Calculated properties

According to r²SCAN, tetragonal ZnIn2GeN4 in I-42m, no. 121 has a cell volume per atom of 13.4 Å³ per atom.
At the r²SCAN level, orthorhombic ScNiP in Pnma, no. 62 shows a cell volume per atom of 13.8 Å³ per atom.
According to r²SCAN, orthorhombic Sc2CoCuSn2 in Pmc21, no. 26 has a cell volume per atom of 18.8 Å³ per atom.
According to r²SCAN, orthorhombic CaZn2Al4 in Cmmm, no. 65 has a cell volume per atom of 18.2 Å³ per atom.
At the r²SCAN level, TiNiSi-type MnNiGe shows a cell volume per atom of 13.2 Å³ per atom.
At the r2SCAN+rVV10 level, Zn2TeSe in R3m shows a cell volume per atom of 25.2 Å³ per atom.
At the r²SCAN level, hexagonal Y2Zn2Te in P-6m2, no. 187 shows a cell volume per atom of 24.4 Å³ per atom.
According to r²SCAN, tetragonal TlLaF4 in P4/mmm, no. 123 has a cell volume per atom of 18.4 Å³ per atom.
According to r²SCAN, wolframite-type scandium orthotantalate in P2/c, no. 13 has a cell volume per atom of 11.7 Å³ per atom.
At the r²SCAN level, hexagonal ScHf3 in P63/mmc, no. 194 shows a cell volume per atom of 22.5 Å³ per atom.
At the r2SCAN+rVV10 level, InAl2P3 in Imm2 shows a cell volume per atom of 21.9 Å³ per atom.
According to r²SCAN, SrAs2O6 in P-31m has a cell volume per atom of 12.5 Å³ per atom.
According to r2SCAN+rVV10, rhombohedral CdGa4As4S in R3m, no. 160 has a cell volume per atom of 22.9 Å³ per atom.
According to r²SCAN, tetragonal NiPd2 in I4/mmm, no. 139 has a cell volume per atom of 13.6 Å³ per atom.
According to r²SCAN, LaMg6Ge2 in P4/mmm has a cell volume per atom of 22.4 Å³ per atom.
According to r²SCAN, rhombohedral Np2Rh3As in R-3m, no. 166 has a cell volume per atom of 17.9 Å³ per atom.